Fe4P5O13 (P-1) | HSE (remark: not the ground state; doubtful: the cells may be in different spin or electronic states, so their differences needn't come from the stated change) | theoretical band gap: 0.59 eV
Y2InGa2Sb5 (I4mm) | HSE | theoretical band gap: 0.00 eV
Ba7Y3S2 (Cmmm) | MS-B86bl | theoretical band gap: 0.00 eV
LiCuZnHfS4 (P222), -2% uniaxial strain along [010] | HLE16 | hole mass (harmonic mean over directions): 2.264 m_e
ordered Hf0.5Ti0.5S1.5Se0.5 (Pm) | r2SCAN+D3(BJ) | density: 5.202 g/cm³ | mean distance to the nearest neighbour: 2.474 Å | lattice constant a: 5.878 Å | lattice constant b: 3.550 Å | lattice constant c: 6.144 Å | β of the conventional cell: 90.02 °
FeCo2Zn (Fm-3m) | GGA-PBEsol | density of states within about 0.2 eV of the Fermi level: 0.727 states/eV per atom | mean Fermi velocity: 2.538 10⁵ m/s | spin polarisation near the Fermi level: -45.20 % | shear modulus (Hill average): 84.14 GPa | Young's modulus (Hill average): 222.2 GPa | elastic constant C11: 249.0 GPa
HfZrS2Se2 (P3m1) | rVV10 | energy relative to the Cm order: 0.034 meV/atom
Se3Te2 (Cc) | r2SCAN+D3(BJ) | mean electron effective mass: 0.39 m_e